Calculations on Cu5Zn2Al [I4/mmm] with r2SCAN+SOC yield a volume of 12.3 Å³ per atom.